Calculated properties

compound & space group & method & remark & result \\
\hline
Ba$_{2}$LuSbO$_{6}$ & Fm$\bar{3}$m & r²SCAN & - & conduction-band density-of-states effective mass 0.37 mₑ; 300 K effective density of conduction-band states N$_{C}$ 5.7e+18 cm⁻³; energy separation between the two lowest conduction bands 0.94 eV; valence-band hole effective mass 2.7 mₑ; valence-band density-of-states effective mass 9.0 mₑ; valence band effective density of states N$_{v}$ at 300 K 6.8e+20 cm⁻³ \\
SrPdTl$_{2}$ & Cmcm & r²SCAN & - & width of the hyperbolic region 0.00 eV; average interband contribution to Im(ε) in the 800–2500 nm range 35 \\
Ca$_{2}$NiCoN$_{2}$ & P4$_{2}$/mnm & r²SCAN & - & average interband contribution to Im(ε) in the 800–2500 nm range 11 \\
ThNi2P2 & Pnma & r²SCAN & - & (ρλ)_max (worst transport axis) 31.9 ×10⁻¹⁶ Ω m² \\
W$_{2}$CuYO$_{8}$ & P2/c, #13 & r²SCAN & - & stiffness matrix element C$_{11}$ 235 GPa; stiffness matrix element C$_{12}$ 70.1 GPa; stiffness matrix element C$_{13}$ 109 GPa; stiffness matrix element C$_{22}$ 114 GPa; stiffness matrix element C$_{23}$ 72.7 GPa; stiffness matrix element C$_{33}$ 205 GPa \\
Ba$_{4}$Ga$_{2}$O$_{7}$ & P2$_{1}$/c & r2SCAN shifted to the HSE06 gap & - & zero-frequency electronic refractive index 1.87; ion-clamped dielectric constant 3.51; refractive index at 589 nm 1.91; long-wavelength refractive-index anisotropy 0.013; birefringence at 589 nm 0.013; reciprocal dispersive power 38 \\
Y$_{3}$Rh$_{2}$Ga$_{3}$ & Cmcm & r²SCAN & - & mean Bader basin volume V$_{Bader}$ of Y 16.5 Å3; mean Bader basin volume V$_{Bader}$ of Rh 24.6 Å3; mean Bader basin volume V$_{Bader}$ of Ga 21.5 Å3 \\
K$_{2}$AgTaTe$_{4}$ & Fddd & r2SCAN+rVV10 & - & average Bader charge of K 0.83 e; average Bader charge of Ag 0.05 e; average Bader charge of Ta 1.39 e; average Bader charge of Te -0.77 e \\
CaMgPd$_{2}$In$_{4}$ & Amm2 & r²SCAN & metallic, and in good metals electrons carry most of the heat & K/G 2.71; speed of longitudinal sound waves 3.93 km/s; speed of sound (transverse waves) 1.96 km/s; Debye-averaged speed of sound 2.20 km/s; Debye temperature T$_{D}$ 234 K; lower limit of lattice thermal conductivity 0.56 W m⁻¹ K⁻¹ \\
Rb3InH6 & Cmc21 & r²SCAN & - & energy above hull (E$_{hull}$) 61 meV/atom; cohesive energy 2.00 eV per atom; density 2.69 g/cm³ \\
C10H10ClNO3 & P21 & r2SCAN+rVV10 & - & stiffness matrix element C$_{46}$ 0.7 GPa \\
Rb$_{3}$LiPa$_{2}$Te$_{6}$ & C2/m & r2SCAN+rVV10 shifted to the HSE06 gap & - & calculated absorption onset relative to the band gap 0.01 eV; photon energy at which the direct absorption coefficient reaches 10 μm⁻¹ 3.69 eV; linear absorption coefficient (direct transitions, 589 nm) 0.00 per μm; theoretical maximum power conversion efficiency of a 0.5 μm thick solar cell from direct absorption 6.7 % \\
Sc$_{2}$Ni$_{2}$Ga & C2/c & r²SCAN & - & V$_{zz}$(Sc) 2.17 ×10²¹ V/m²; asymmetry parameter of the electric field gradient at Sc 0.43; magnitude of the Sc quadrupole coupling constant 11.5 MHz; highest NQR transition frequency for Sc 2.42 MHz; V$_{zz}$(Ni) 4.87 ×10²¹ V/m²; asymmetry parameter of the electric field gradient at Ni 0.11 \\
SrRhH$_{5}$ & Pbcm & r²SCAN & - & Rh 4d orbital occupancy per atom 8.3; VBM-referenced center of mass of the occupied Rh 4d partial DOS -2.36 eV; H 1s orbital occupancy per atom 1.3; VBM-referenced center of mass of the occupied H 1s partial DOS -3.65 eV \\
Sr2Cu4GeP3 & P-4m2 & r²SCAN & - & Drude plasma energy ħΩ_p 2.81 eV; Fermi velocity v$_{F}$ (rms) 3.77 ×10⁵ m/s; ρλ 25.7 ×10⁻¹⁶ Ω m²; ħω_p,min 2.01 eV; largest principal plasma frequency 3.14 eV; ρλ product along the best axis 21.1 ×10⁻¹⁶ Ω m² \\
CrCo$_{2}$InC & P4/mmm & r²SCAN & - & average Bader charge of Cr 0.89 e; average Bader charge of Co 0.16 e; average Bader charge of In 0.21 e; average Bader charge of C -1.41 e \\
LaNiN & P42/mmc & r²SCAN & - & unscreened Drude plasma frequency ħω_p 1.81 eV; lowest unscreened intraband plasma energy over electric-field directions 1.67 eV; lowest bulk plasmon energy 12.63 eV; percentage of solar radiation absorbed by an opaque slab 56 %; visible light transmittance of a 10 nm film 31 %; width of the hyperbolic region 0.00 eV \\
Tl4PbSe3 & I4/mcm & r2SCAN+rVV10 & - & stiffness matrix element C$_{11}$ 63.6 GPa; stiffness matrix element C$_{12}$ 28.7 GPa; stiffness matrix element C$_{13}$ 27.9 GPa; stiffness matrix element C$_{33}$ 55.7 GPa; stiffness matrix element C$_{44}$ 20.6 GPa; stiffness matrix element C$_{66}$ 18.4 GPa \\
Ca(BF$_{4}$)$_{2}$ & C2/c & r²SCAN & - & electron effective mass at 3° from the c axis 0.72 mₑ; m$_{e}$* perpendicular to that axis 0.71 mₑ \\
ZnTiO$_{3}$ & Cmc2$_{1}$ & r²SCAN & - & average Bader charge of Zn 1.35 e; average Bader charge of Ti 2.35 e; average Bader charge of O -1.24 e \\
Mn2IrGa & P4/mmm & r²SCAN & - & average interband contribution to Im(ε) in the 800–2500 nm range 28 \\
ZrNbCu2Si4 & P4mm & r²SCAN & - & average interband contribution to Im(ε) in the 800–2500 nm range 28 \\
DyCr$_{2}$Ge$_{2}$ & I4/mmm & r²SCAN & - & (ρλ)_max (worst transport axis) 25.9 ×10⁻¹⁶ Ω m² \\
RhPS & P2$_{1}$3 & r2SCAN + SOC & - & electronic band gap at the r2SCAN+SOC level 1.66 eV \\
Y3Fe2Co6Ni & R-3m & r²SCAN & - & saturation magnetization 0.86 T; spin polarisation at the Fermi level -36 % \\
Mg3CuAg2In3 & P-62m & r²SCAN & - & Drude plasma energy ħΩ_p 6.09 eV; Fermi velocity v$_{F}$ (rms) 9.44 ×10⁵ m/s; ρλ 13.6 ×10⁻¹⁶ Ω m²; ħω_p,min 5.78 eV; largest principal plasma frequency 6.66 eV; ρλ product along the best axis 11.6 ×10⁻¹⁶ Ω m² \\
V$_{2}$WMo & F$\bar{4}$3m & r²SCAN & - & E$_{form}$ -0.09 eV per atom \\
Sc$_{13}$Zr$_{3}$ & Amm2 & r²SCAN & - & largest on-site spin moment (sphere-integrated) 0.56 μB \\
Ac$_{2}$AuIrO$_{8}$ & P$\bar{1}$ & r2SCAN shifted to the HSE06 gap & - & zero-frequency electronic refractive index 3.03; ion-clamped dielectric constant 9.15; refractive index at 589 nm 3.00; long-wavelength refractive-index anisotropy 0.568; birefringence at 589 nm 1.485; photon energy at which the direct absorption coefficient reaches 1 μm⁻¹ 1.13 eV \\
KIn(SeO4)2 & R-3 & r²SCAN & - & energy spacing of the two uppermost valence bands 0.00 eV \\
Ta$_{3}$Nb$_{4}$Rh & P4/mmm & r²SCAN & - & density of states at the Fermi level 0.97 per eV per atom \\
V$_{5}$NiPd$_{4}$ & P4/mmm & r²SCAN & - & mean Bader basin volume V$_{Bader}$ of V 10.7 Å3; mean Bader basin volume V$_{Bader}$ of Ni 14.3 Å3; mean Bader basin volume V$_{Bader}$ of Pd 17.4 Å3 \\